{"compound": "amorphous Ga2O3", "system": "O atom (neighbours Ga at 1.86 Å (which has 4 O), Ga at 1.90 Å (5 O), Ga at 2.02 Å (6 O)), defect-free, quenched sample 8", "method": "HSE06 ΔSCF on r²SCAN geometries", "remark": "not checked against measurements; a learned potential made the glass", "O 1s binding energy relative to the average for oxygen in the defect-free film [eV]": -0.02}
{"compound": "amorphous Al2O3 film on amorphous In3GaZn2O8", "system": "O atom (bonded to 1 H at 0.98 Å, 1 Ga at 1.97 Å, 1 Zn at 2.02 Å and 1 In at 2.42 Å; bonded to the added H; 1.6 Å into the amorphous In3GaZn2O8 from the interface) at an In vacancy with added H (charge +1; spin moment 1 μB; 1.6 Å into the amorphous In3GaZn2O8 from the interface) in a stack", "method": "r²SCAN ΔSCF on HSE06 geometries", "remark": "atoms' shifts narrowly missed their lab check; one small model of the interface; the mean of any spin-split line; the passivant doesn't stay bonded at the defect", "O 1s core-level shift with respect to the mean binding energy in the interior of a-In3GaZn2O8 without the defect [eV]": 1.85}
{"compound": "amorphous In-Ga mixed oxide with a molar In-to-Ga ratio of 1:2", "system": "random atom, defect-free", "method": "LAK ΔSCF on r²SCAN geometries", "remark": "not checked against measurements; a learned potential made the glass", "O 1s core-level binding energy shift relative to the O average in the defect-free film, averaged over the 8 sites bonded to 2 In and 2 Ga [eV]": 0.02, "O 1s core-level binding energy shift relative to the O average in the defect-free film, averaged over the 4 sites bonded to 3 In and 1 Ga [eV]": -0.17, "O 1s core-level binding energy shift relative to the O average in the defect-free film, averaged over the 21 sites bonded to 1 In and 2 Ga [eV]": -0.06}
{"compound": "amorphous In-Ga-Zn oxide (In:Ga:Zn = 3:2:1)", "system": "O atom (neighbours Ga at 1.90 Å (which has 4 O), Ga at 1.93 Å (4 O), Ga at 2.21 Å (5 O), In at 2.22 Å (6 O)), defect-free, quenched sample 4", "method": "r²SCAN ΔSCF", "remark": "not checked against measurements; a learned potential made the glass", "O 1s binding energy relative to the average for oxygen in the defect-free film [eV]": 0.66}
{"compound": "amorphous In-Zn mixed oxide with a molar In-to-Zn ratio of 1:3", "system": "O atom (neighbours Zn at 1.93 Å (which has 4 O), Zn at 1.94 Å (4 O), Zn at 1.94 Å (4 O), In at 2.26 Å (6 O)), defect-free, quenched sample 5", "method": "HSE06 ΔSCF on r²SCAN geometries", "remark": "not checked against measurements; a learned potential made the glass", "O 1s binding energy relative to the average for oxygen in the defect-free film [eV]": -0.20}
{"compound": "ordered Hf0.5Zr0.5O2", "space_group": "Pc", "system": "O vacancy neighboring an Y substitutional on Hf (V_O–Y_Hf), polar orthorhombic phase, Hf and Zr in alternate (001) planes, charge -1, on the O site with 2 Hf at 2.12 to 2.24 Å and 2 Zr at 2.15 to 2.26 Å, atom: O with 1 Zr at 2.05 Å, 1 Hf at 2.07 Å and 1 Y at 2.17 Å, 2.2 Å from the defect", "method": "HSE06 ΔSCF on r²SCAN geometries", "remark": "such values missed their lab check", "ΔE_B(O 1s) relative to the same site in the perfect lattice [eV]": -0.46, "O 1s core-level binding energy shift relative to the average over O sites in the perfect crystal [eV]": -0.70}
{"compound": "amorphous Ga-Zn mixed oxide with a molar Ga-to-Zn ratio of 1:5", "system": "O atom (of a hydroxyl; neighbours Zn at 1.98 Å (which has 4 O), Zn at 1.98 Å (4 O), Zn at 2.15 Å (5 O); H at 0.972 Å; 0.97 Å from the defect) at interstitial H (charge -1; as a hydroxyl; nearest metals Zn at 2.4 Å, Zn at 2.5 Å, Zn at 2.5 Å, Zn at 2.8 Å and Zn at 3.1 Å)", "method": "HSE06 ΔSCF on r²SCAN geometries", "remark": "a learned potential made the glass; it may ionize in a larger cell; metals trap two of the electrons, and in HSE06 such forms are almost never as stable as charge +1; without the cell's charged background, about 0.2 eV higher per unit of positive charge", "O 1s binding energy relative to the average for oxygen in the defect-free film [eV]": 1.10}
{"compound": "SiO2 on Si3N4", "system": "O atom (bonded to 1 Si at 1.62 Å and 1 As at 1.90 Å with an angle of 119°; bonded to the added As; 0.8 Å into the amorphous Si3N4 from the interface) at a Si dangling bond (backed by two N and one O) with As in place of the Si (charge -2; at the interface) in a stack", "method": "r²SCAN ΔSCF on HSE06 geometries", "remark": "atoms' shifts narrowly missed their lab check; one small model of the interface; includes this model's interface dipole", "O 1s core-level shift with respect to the mean binding energy in the interior of a-SiO2 without the defect [eV]": -3.20}
{"compound": "bare monoclinic-phase ZrO2 (-111) substrate", "system": "O atom (bonded to C, and to Zr of the surface; O-C 1.27 Å, O-surface Zr 2.22 Å) of intact adsorbed dicobalt hexacarbonyl tert-butylacetylene, coverage 0.75 per nm²", "method": "PBEsol ΔSCF on r²SCAN+rVV10 geometries", "remark": "not checked against measurements; at best metastable, as a reacted form is lower", "core-level O 1s binding-energy shift (relative to O bonded to C in gaseous CCTBA) [eV]": -3.24}
{"compound": "4H-CSi", "system": "O at an interstitial site neighboring a Ti substitutional on Si (O_i–Ti_Si), 4H polytype, charge 0, on the C site with 4 Si at 1.88 to 1.90 Å and the Si site with 4 C at 1.88 to 1.89 Å, atom: O with 1 C at 1.41 Å, 1 Si at 1.62 Å and 1 Ti at 1.91 Å, part of the defect", "method": "HSE06 ΔSCF on r²SCAN geometries", "remark": "such values missed their lab check", "O 1s BE shift referenced to the oxygen-on-carbon defect with charge +2 [eV]": -1.49}
{"compound": "alpha-quartz O2Si", "space_group": "P3221", "system": "Zr substitutional on Si neighboring a S substitutional on O (Zr_Si–S_O), charge +2, atom: O with 1 Si at 1.71 Å, 1 S at 1.78 Å and 1 Zr at 2.15 Å, 1.6 Å from the defect", "method": "PBEsol ΔSCF on r²SCAN geometries", "remark": "such values missed their lab check", "O 1s XPS chemical shift relative to the defect-free host [eV]": 2.92}
{"compound": "amorphous SiO2 film on amorphous InGaZnO4", "system": "O atom (bonded to 1 Zn at 1.98 Å and 2 In at 2.01 to 2.03 Å; 3.0 Å from the defect's centre; 1.0 Å into the amorphous InGaZnO4 from the interface) at an O vacancy (charge 0; 2.2 Å into the amorphous InGaZnO4 from the interface) in a stack", "method": "r²SCAN ΔSCF on HSE06 geometries", "remark": "atoms' shifts narrowly missed their lab check; one small model of the interface", "O 1s CLS vs. the same atom with the defect absent [eV]": 0.04}
{"compound": "HfO2 on Ge(001)", "system": "O atom (bonded to 3 Hf at 2.05 to 2.20 Å; 3.4 Å from the defect's centre; 1.9 Å into the amorphous HfO2 from the interface) at a Ge dangling bond (backed by three Ge) (charge -1; 0.2 Å into the Ge from the interface) in a stack", "method": "HSE06 ΔSCF", "remark": "atoms' shifts narrowly missed their lab check; one small model of the interface; includes a wider rearrangement of the stack", "O 1s CLS vs. the same atom with the defect absent [eV]": 0.16}
{"compound": "amorphous In-Ga mixed oxide with a molar In-to-Ga ratio of 1:5", "system": "O atom (neighbours Ga at 1.93 Å (which has 4 O), Ga at 1.96 Å (4 O), Ga at 2.00 Å (5 O); 1.98 Å from the defect) at an O vacancy (charge +2; the missing O was bonded to 3 Ga; nearest metals Ga at 1.8 Å, Ga at 2.0 Å, Ga at 2.3 Å, Ga at 2.5 Å and Ga at 3.2 Å)", "method": "HSE06 ΔSCF on r²SCAN geometries", "remark": "not checked against measurements; a learned potential made the glass; includes a lasting rearrangement of the glass; without the cell's charged background, about 0.2 eV higher per unit of positive charge", "O 1s binding energy relative to the average for oxygen in the defect-free film [eV]": 0.41}
{"compound": "amorphous Al2O3 film on amorphous InGaZn4O7", "system": "O atom (bonded to 2 Al at 1.73 to 1.78 Å and 1 Zn at 1.91 Å; 2.9 Å from the defect's centre; 0.8 Å into the amorphous Al2O3 from the interface) at an O vacancy with added 2 H (charge +2; 0.1 Å into the amorphous Al2O3 from the interface) in a stack", "method": "r²SCAN ΔSCF on HSE06 geometries", "remark": "atoms' shifts narrowly missed their lab check; one small model of the interface; includes a wider rearrangement of the stack; atoms move off their sites", "O 1s core-level shift with respect to the mean binding energy in the interior of a-Al2O3 without the defect [eV]": 0.34}
{"compound": "TiN(111)/o-Hf0.5Zr0.5O2/TiN(111) capacitor with 5.6 excess O atoms/nm²", "system": "O atom (bonded to 1 Si at 1.86 Å, 2 Hf at 2.19 to 2.43 Å and 2 Ti at 2.42 to 2.43 Å; bonded to the added Si; 1.3 Å outside the electrode's outer plane that the polarization points towards) at Si on Ti's site (in the electrode's outer plane that the polarization points towards) in a stack", "method": "PBEsol ΔSCF on r²SCAN geometries", "remark": "atoms' shifts narrowly missed their lab check; one small model of the interface; the oxide has a head-to-head domain wall", "O 1s CLS vs. the same atom with the defect absent [eV]": 0.38, "O 1s chemical shift due to initial-state effects, relative to the same atom in the defect-free system [eV]": 0.17, "final-state term of ΔE_B(O 1s) relative to the same atom in the defect-free model [eV]": 0.21}
{"compound": "amorphous In-Ga oxide (In:Ga = 2:1)", "system": "O atom (neighbours Ga at 1.80 Å (which has 4 O), In at 2.15 Å (6 O), In at 2.16 Å (6 O); 3.25 Å from the defect) at an O vacancy holding two H (charge 0; as two H on metals; the missing O was bonded to 2 In and 2 Ga; nearest metals Ga at 2.0 Å, Ga at 2.0 Å, In at 2.6 Å, In at 2.6 Å and Ga at 3.5 Å)", "method": "r²SCAN ΔSCF", "remark": "not checked against measurements; a learned potential made the glass", "O 1s binding energy relative to the average for oxygen in the defect-free film [eV]": 0.08}
{"compound": "amorphous In-Ga-Zn oxide (In:Ga:Zn = 3:1:2)", "system": "O atom (neighbours Zn at 1.94 Å (which has 4 O), In at 2.08 Å (6 O), In at 2.21 Å (6 O), In at 2.28 Å (6 O); 2.69 Å from the defect) at interstitial H (charge -1; as H on metal; nearest metals In at 1.8 Å, Zn at 2.0 Å, Ga at 2.7 Å, In at 2.8 Å and Zn at 2.9 Å)", "method": "HSE06 ΔSCF on r²SCAN geometries", "remark": "not checked against measurements; a learned potential made the glass; usually not the lowest form at this charge; includes a lasting rearrangement of the glass; without the cell's charged background, about 0.2 eV higher per unit of positive charge", "O 1s binding energy relative to the average for oxygen in the defect-free film [eV]": -0.50}
{"compound": "F–Si(100)(2×1) with one Si–F bond per dimer atom", "system": "O atom (bonded to 2 Si of the surface; one of 2 alike) of reacted RuO4 (split into O2Ru (on Si) and 2 × O (on Si)), coverage 0.85 per nm²", "method": "PBEsol ΔSCF on r²SCAN+rVV10 geometries", "remark": "not checked against measurements; other products may be lower", "E_B(O 1s) − E_B(O 1s, O bonded to Ru in RuO4 gas) [eV]": -1.66}
{"compound": "TiO2(001) (anatase, hydroxylated, terminal OH at 4.7 nm⁻²)", "system": "O atom (in CH3O; bonded to C, and to Ti of the surface; accepting an H bond from O) of the adsorbed product of the step OH* + MeOH → OMe* + H2O, coverage 0.78 per nm²", "method": "HSE06 ΔSCF on r²SCAN+rVV10 geometries", "remark": "not checked against measurements; the real surface's full reconstruction is left out; the product may have lower forms", "O 1s XPS chemical shift referenced to gaseous methanol (O bonded to H and C) [eV]": -2.10}
{"compound": "amorphous In-Zn oxide (In:Zn = 1:1)", "system": "O atom (of a hydroxyl; neighbours In at 2.16 Å (which has 6 O), In at 2.22 Å (5 O); H at 0.978 Å; 0.98 Å from the defect) at interstitial H (charge -1; as a hydroxyl; nearest metals Zn at 2.5 Å, In at 2.6 Å, In at 2.8 Å, Zn at 2.8 Å and In at 3.5 Å)", "method": "r²SCAN ΔSCF", "remark": "a learned potential made the glass; it may ionize in a larger cell; metals trap two of the electrons, and in HSE06 such forms are almost never as stable as charge +1; includes a lasting rearrangement of the glass; without the cell's charged background, about 0.2 eV higher per unit of positive charge", "O 1s binding energy relative to the average for oxygen in the defect-free film [eV]": 1.13}
{"compound": "amorphous Al2O3 surface at a coverage of 7.2 OH per nm²", "system": "O atom (bonded to H and P; donating an H bond to O) of intact adsorbed BuPO3H2, coverage 0.45 per nm²", "method": "r²SCAN ΔSCF on r²SCAN+rVV10 geometries", "remark": "not checked against measurements; one small patch, and a learned potential made the glass; the surface is metastable, as it has a lower form", "core-level O 1s binding-energy shift (relative to O bonded to H and P in gaseous BuPO3H2) [eV]": -1.49, "initial-state part of the O 1s shift (relative to O bonded to H and P in gaseous BuPO3H2) [eV]": -0.26, "final-state (screening) part of the O 1s shift (relative to O bonded to H and P in gaseous BuPO3H2) [eV]": -1.23}
{"compound": "amorphous HfO2 film on amorphous Al2O3", "system": "O atom (bonded to 4 Hf at 2.02 to 2.80 Å; 6.0 Å from the defect's centre; 5.5 Å into the amorphous HfO2 from the interface) at an O vacancy (charge -2; 0.5 Å into the amorphous HfO2 from the interface) in a stack", "method": "PBEsol ΔSCF on HSE06 geometries", "remark": "atoms' shifts narrowly missed their lab check; one small model of the interface; includes a wider rearrangement of the stack", "O 1s CLS vs. the same atom with the defect absent [eV]": -0.42, "O 1s chemical shift due to initial-state effects, relative to the same atom in the defect-free system [eV]": -0.29, "final-state term of ΔE_B(O 1s) relative to the same atom in the defect-free model [eV]": -0.13}
{"compound": "monoclinic HfO2(010) between Mo(110) electrodes with 5.6 more O per nm²", "system": "O atom (bonded to 1 Mo at 2.01 Å and 2 Hf at 2.03 to 2.05 Å; 2.9 Å from the defect's centre; 1.9 Å into the monoclinic HfO2(010) from the electrode's outer plane) at N on O's site (1.7 Å into the monoclinic HfO2(010) from the electrode's outer plane) in a stack", "method": "r²SCAN ΔSCF", "remark": "atoms' shifts narrowly missed their lab check; one small model of the interface", "O 1s CLS vs. the same atom with the defect absent [eV]": -0.10}